Calculations on an O atom (bonded to 2 Ga and 1 Zn; 2.37 Å from the defect) at an O vacancy holding two H (charge +2; as one H on metal and a hydroxyl; the missing O was bonded to 2 In and 1 Ga; nearest metals In at 2.0 Å, In at 2.1 Å, Ga at 2.8 Å, Ga at 3.0 Å and Ga at 3.4 Å) in amorphous In-Ga-Zn oxide (In:Ga:Zn = 3:2:1) with DFT-r2SCAN (remark: such values missed their lab check; a learned potential made the glass) yield a C_Q(¹⁷O) of 5.72 MHz and an asymmetry parameter η of the electric field gradient tensor of 0.21. With r2SCAN+rVV10, we obtain for a shorted capacitor of wurtzite AlN (0001) between RhAl(110) electrodes (8 cation planes thick, CsCl-type RhAl strained to fit the film, abrupt single-domain model, polarized from bottom to top, with one N moved from the film's outermost layer into the electrode at the bottom interface, one per 83 Å², neutral cell, planes counted from the interface that the polarization points away from) (remark: not checked against measurements; the electrode is strained by up to 6.4%; an electrode reconstructed) a mean net Bader charge on the cations of cation layer 7 of 2.40 e and a mean net Bader charge on the cations of cation layer 8 of 2.22 e. Calculations on a Ga atom (neighbours O at 1.86, 1.91, 2.10 and 2.22 Å; H at 1.55 Å; nearest metal Ga at 2.90 Å; 1.55 Å from the defect) at an O vacancy holding two H (charge +2; as one H on metal and a hydroxyl; the missing O was bonded to 2 In and 1 Ga; nearest metals Ga at 1.9 Å, In at 2.7 Å, Ga at 3.0 Å, Ga at 3.2 Å and In at 3.4 Å) in amorphous In-Ga-O with In:Ga = 1:2 with DFT-r2SCAN (remark: not checked against measurements; a learned potential made the glass; without the cell's charged background, about 0.2 eV higher per unit of positive charge; with the core hole its sign may differ) yield a Ga 1s XPS binding energy shift (initial-state approximation) referenced to the mean of all Ga sites in the defect-free film of 0.31 eV and an initial-state ΔBE(Ga 1s) vs. the same atom without the defect of -0.01 eV. With DD-PBE0 on HSE06 geometries, we obtain for an Al-for-Hf substitution paired with interstitial Cu in monoclinic HfO₂ (P2₁/c) (charge -1, spin 1/2, about C1 symmetry, nucleus: O with 1 Al at 1.89 Å, 1 Cu at 1.95 Å and 2 Hf at 2.12 to 2.16 Å, 1.95 Å from the atom with the most spin) (remark: this charge is never the stable one) an isotropic hyperfine interaction with the oxygen-17 nucleus of -23.1 MHz, a ¹⁷O anisotropic HFCC A_aniso (A∥ = A_iso + 2A_aniso) of -10.5 MHz and a Voronoi spin population of the atom of 0.064 electrons. With DFT-r2SCAN, we obtain for antisite As on the Ga sublattice in CuAu-I ordered In₀.₅Ga₀.₅As (P4̄m2) (spin magnetic moments of 1 and 0 μB in charge states +1 and 0, respectively) (remark: one charge would lose its carrier to a band; such values missed their lab check) an emission FWHM at 0 K for hole capture in charge state 0 of 0.10 eV. With rev-vdW-DF2, we obtain for Al(N(CH3)2)Cl adsorbed on Al/Cu-terminated η2-CuAl(001) (axes b < c < a) a net adsorbate charge (Bader partitioning of the electron density) of -0.10 e, a ΔΦ_ads at an area of 1.23 nm² per adsorbate of 0.29 eV and a top harmonic vibrational frequency of the adsorbed species of 3005 cm⁻¹. Calculations on hexagonal 2H-MoSe₂ (P63/mmc) with Mo sites 4.17% occupied by V (6.7×10²⁰ dopants/cm³) (layered bulk, neutral dopants in a periodic supercell, undoped r2SCAN+rVV10 lattice parameters, without SOC) with TASK on r2SCAN+rVV10 geometries (remark: the same calculation in HSE06 missed its lab check; the sampled k-points may miss some valleys) yield an optical mass m_opt with the acceptors replaced by host atoms and jellium at the same hole count of 0.951 m_0 and an unscreened plasma energy of the undoped host at the same hole concentration with a jellium background of 0.988 eV. Calculations on interstitial Ta in BN (F-43m) (in the lowest form on its migration path) with DFT-PBEsol (remark: not checked against measurements) yield a lowest principal value of the force dipole tensor at defect charge q = +2, Fermi level at the top of the valence band (positive when it dilates the crystal) of 42.1 eV, an intermediate principal value of the force dipole tensor (elastic dipole, positive for dilation of the crystal) in the +2 charge state, EF at the valence band top of 57.8 eV and a largest principal value of the elastic dipole tensor in charge state +2 with the Fermi level at the VBM (positive for lattice expansion) of 83.0 eV. Calculations on the product complex of the gas-phase silylation Hf(N(CH₃)₂)4 + Si₂H₆ → Hf(N(CH₃)₂)3(SiH₃) + SiH₃N(CH₃)₂ (total electron spin 0) with ωB97M-V//ωB97X-D3(BJ) (remark: not checked against measurements) yield a ΔH(298 K) relative to separated reactants of -11.1 kJ/mol. With r2SCAN with half a core hole, we obtain for an O atom (neighbours Ga at 1.83 Å (which has 4 O), Ga at 1.85 Å (4 O), Zn at 1.94 Å (4 O)) in amorphous InGaZnO4 of low density (5.24 g/cm³) (defect-free, quenched sample 6, 1 eV broadening, energy scale calibrated to ZnO's measured peak) (remark: such values missed their lab check; a learned potential made the glass) a leading-edge position of the O K-edge XAS at σ_abs = 0.25 Mb of 533.08 eV, a center of gravity of the O K-edge absorption from 528 to 548 eV of 539.24 eV and a photon energy at the only peak of the oxygen K-edge X-ray absorption spectrum of 536.9 eV. Calculations on Hf on Si's site next to Mg on Si's site in β-Si3N4 (P63/m) (net spin 1 μB at charge -1 and 0 μB at charge -2) with HISS (remark: such values missed their lab check) yield a full width at half maximum of the emission band at 0 K for electron capture at charge -1 of 0.62 eV and an emission FWHM at 0 K for hole capture in charge state -2 of 0.58 eV. Calculations on substitutional C paired with interstitial H in α-Ge (at the measured lattice, charge 0, C3v symmetry, local vibrational mode: the highest of 4, mainly a stretch of C-H) with DFT-r2SCAN yield a harmonic vibrational frequency of 2684 cm⁻¹, a vibrational wavenumber in the harmonic approximation using a cell with 64 sites and a single k point of 2689 cm⁻¹, an ω_harm (defect H → D) of 1971 cm⁻¹ and a vibrational frequency in the harmonic approximation with the defect's C labelled as ¹³C rather than ¹²C of 2676 cm⁻¹. With DD-PBE0 on HSE06 geometries, we obtain for a Sc-for-La substitution in A-La₂O₃ (charge -1, spin 1/2, about Cs symmetry, nucleus: La with 7 O at 2.36 to 2.87 Å, 3.8 Å from the atom with the most spin, mean of 2 alike) (remark: hardly checked against measurements for such a metal; the cell is far too small for this state; the orbital term is left out, and may be large; the isotropic part lacks core polarization) a ¹³⁹La isotropic hyperfine coupling constant of -8.34 MHz and a lanthanum-139 axial hyperfine parameter b (with A∥ = a + 2b) of 3.53 MHz. With r2SCAN+rVV10, we obtain for the reaction Hf(DME)* + 4 F* → Hf vacancy + HfF4(DME)(g) (DME = 1,2-dimethoxyethane) at a top Hf atom (originally bonded to 6 F; already out on the surface, 6.3 Å from its lattice site) on fluorinated (1̄11) facet of m-HfO₂ carrying 18.3 F per square nanometre (rebuilt surface structure, A_cell = 1.31 nm²) (remark: not checked against measurements; includes a rearrangement of the surface; the surface has many rebuilt forms, and lower ones may exist; the surface is metastable, as it has a lower form) an etch product desorption energy of 3.69 eV. With rev-vdW-DF2, we obtain for the N,N'-dimethylacetamidinate complex Al(Me-amd)(C₂H₅)₂ adsorbed on the Al-terminated (100) surface of NiAl (Me-amd: N,N'-dimethylacetamidinate) (remark: a bond is so stretched that an adsorbate may be little more than its pieces) an Al–N bond distance in the adsorbate of 2.01 Å. Calculations on interstitial C (Cᵢ) diffusion in trigonal V₂N (P3̄1m) (kick-out path with C replacing lattice N, fastest axis [001]) with PBEsol + harmonic transition-state theory on rescaled r2SCAN geometries and vibrations (remark: not checked against measurements; the lowest interstitial has a host atom off its site, which may take a high barrier to reach; in the undisturbed crystal it would dissolve less, bind to vacancies more strongly and perhaps move faster; one saddle of the network is mostly a move of host atoms, with an assumed prefactor) yield a log10 of the diffusion coefficient in m²/s at 100 °C of -43.9, a log10 of the diffusion coefficient in m²/s at 400 °C of -27.2, a log10 of the diffusion coefficient in m²/s at 800 °C of -19.5, a diffusion Ea (local Arrhenius slope, 400 °C) of 2.76 eV and a base-10 logarithm of the Arrhenius prefactor for diffusion in m²/s at 400 °C of -6.6.